hydroxyl-covered α-Al2O3(0001) surface bearing 15.3 bridging OH groups nm⁻², reaction O-H* + Si2Cl6 → O-Si(SiCl3)Cl2* + HCl (first ligand exchange; SiCl3 = trichlorosilyl), 1.37 nm² cell by r²SCAN+rVV10 (remark: not checked against measurements; that state lies past the path's highest saddle) => E_ads before reaction (negative = bound) -0.59 eV
Al_Ru at the Σ5 (310)[001] STGB of CsCl-type RuAl, one antisite atom per 0.84 nm² by RPBE (remark: not checked against measurements) => E_seg,min (from a substitutional site in bulk RuAl, negative if bound) -1.11 eV
pair of neutral Mg and Al atoms in vacuum, lowest electronic state found, classical scattering by the repulsive part of the potential, Mg striking Al at rest, by laboratory energy by scalar-relativistic r²SCAN (remark: not checked against measurements) => elastic stopping cross section at 190 eV 232 eV Å², elastic stopping cross section at 570 eV 385 eV Å², elastic stopping cross section at 1901 eV 539 eV Å², elastic stopping cross section at 5702 eV 639 eV Å²
a-In–Ga–Zn–O with cation ratio In:Ga:Zn = 1:3:2, O atom (neighbours Ga at 1.82 Å (which has 4 O), Zn at 1.98 Å (5 O), In at 2.05 Å (5 O)), defect-free, quenched sample 3, 1 eV broadening, energy scale calibrated to ZnO's measured peak by r²SCAN with a full core hole (remark: not checked against measurements; a learned potential made the glass) => O K-edge XAS peak cross-section (1st of 4 peaks) 1.18 Mb, peak absorption cross section at the oxygen K edge (2nd peak out of 4) 0.86 Mb, oxygen K-edge X-ray absorption cross section at peak 3 of 4 0.43 Mb, O K-edge XAS intensity at the top of peak 4 of 4 (as a cross section) 0.45 Mb
the aqueous cleavage of the Si-N bond of Si(NH2)3-NHBH2 (a cluster model of SiBN) by F⁻, 3 further explicit waters, etchant at 1 mol/L, associative path by ωB97M-V/C-PCM//B3LYP-D4 (remark: this method missed its lab check; ωB97M-V's Si-N barriers are far below those from measured etch rates) => ΔG‡ at 25 °C (maximum rise in G from the reactants or any prior minimum) 120.9 kJ/mol, log10 of the reaction rate per bond in 1/s from the Eyring equation at 25 °C with 1 M etchant -8.4
elementary step TiI2* → TiI* + I* on the Si-terminated (210) surface of TiSi (cell with b < c < a) by rev-vdW-DF2 => Ti–I distance in the transition state, breaking bond 4.50 Å, rigid-slab imaginary frequency at the first-order saddle point, given as a positive number 8 cm-1, total net Bader charge of the adsorbed species in the TS geometry -0.10 e, zero-point energy contribution to the forward activation barrier -0.02 eV
additional Ga atom in carbon-doped oxide (SiCOH) with one methyl per Si atom, charge 0, mean over cells' lowest sites by DD-PBE0 on r²SCAN geometries (remark: not checked against measurements; the glass is a bond-switching model) => E_sol (ref. free Ga atom) -0.02 eV
Si0.5Ge0.5(100)-(2×1), with one Cl on each dimer atom, etch step Cl2(g) → Cl (held as an anion, near the surface but with no covalent bond to it) + Cl (on the site's own Ge and its neighbour Si), with the surface's Ge-Si (the named bond) parted (the first reaction of Cl2 near the Ge-Si dimer bond of (*Si)2(*SiCl)GeCl), at a site where one Si atom starts bonded to Cl at 2.04, Ge at 2.38, Ge at 2.39, Ge at 2.46 Å, 1.22 nm² cell by transition-state theory on r²SCAN+rVV10 (remark: this method missed its lab check on barriers; another bond may react more easily; one random arrangement of the alloy) => lg(r/s⁻¹) per free surface site at 25 °C, starting from the gas at a pressure of 1 Torr -3.9, lg(r/s⁻¹) per free surface site at 250 °C, starting from the gas at a pressure of 1 Torr -1.2, lg(r/s⁻¹) per free surface site at 600 °C, starting from the gas at a pressure of 1 Torr 0.4, log10 of the rate constant (s⁻¹) from the adsorbed state at 25 °C 2.8, log10 of the rate constant (s⁻¹) from the adsorbed state at 250 °C 6.7
I in place of one Co atom in the top plane of the ferromagnetic Co(0001) surface, I relaxes off the site by rev-vdW-DF2 (remark: this method missed its lab check on pure metals) => substitution energy with I referenced to HI(g) − ½ H2(g) and Co to ferromagnetic bulk Co -1.30 eV, solute segregation energy (zero at the corresponding site 4.0 Å deep, negative where this site is more stable) -4.11 eV
*RuO4 → *RuO3 + *O on CO*-precovered Ru(0001), 5.9 CO* nm⁻², 1.02 nm² cell by RPBE//rev-vdW-DF2 => saddle-point energy with respect to the gaseous reactant -1.33 eV
the reaction Rh(cod)(Cp)* → Rh(cyclo[CH2CH2CHCHCH2CHCHCH])(Cp)* + H* on Rh(111) precovered with 5.1 O per nm², 1.57 nm² cell, cod: 1,5-cyclooctadiene by optB88-vdW//rev-vdW-DF2 (remark: the same calculation in rev-vdW-DF2 missed its lab check on clean surfaces' barriers; any barrier to entering the layer is left out) => saddle-point energy with respect to the gaseous reactant -0.91 eV
β-Si3N4(0001) surface with 6.0 NH2 and 6.0 NH groups per nm², surface N atom (bonded to 2 Si, and to Si of the adsorbate; 1.3 Å below the adsorbate-free surface's top heavy atom) beside the adsorbed product of the step N-H* + N-SiH(NMe2)2* → (N)2SiH(NMe2)* + HNMe2 (earlier: SiH(NMe2)3 binds at N-H and loses NMe2 as HNMe2), coverage 0.67 per nm² by r²SCAN ΔSCF on r²SCAN+rVV10 geometries (remark: its lab check passed, but had no case like this; the product may have lower forms) => N 1s core-level binding energy (CLBE, from the surface's pre-adsorption vacuum level, aligned to one measured peak) 400.79 eV, N 1s core-level shift with respect to the substrate line 0.37 eV, initial-state contribution to the substrate-referenced nitrogen 1s binding-energy shift 0.33 eV, final-state term of ΔE_B(N 1s) relative to the substrate peak 0.04 eV